Calculated properties

* F6 Hg2 Mg2 O1 (Fd-3m): DFT-r2SCAN valence-band separation Ev1 − Ev2 0.00 eV
* AgPd3Se6 (P21/m): DFT-r2SCAN avg. Bader vol. (Ag) 20.7 Å^3, avg. Bader vol. (Pd) 17.8 Å^3, avg. Bader vol. (Se) 24.8 Å^3
* BaC2O4·2H2O (P21/c): r2SCAN+rVV10 conduction-band effective mass 4.90 m0
* BaLaS2 (R-3m): r2SCAN+rVV10 modulus of the lanthanum nuclear quadrupole coupling e²Qq/h 13.3 MHz, highest nuclear quadrupole resonance frequency of lanthanum 2.86 MHz, S-site Vzz -0.09 ×10²¹ V/m², EFG asymmetry parameter η at the S site 0.00, modulus of the sulfur nuclear quadrupole coupling e²Qq/h 0.151 MHz, highest nuclear quadrupole resonance frequency of sulfur 0.076 MHz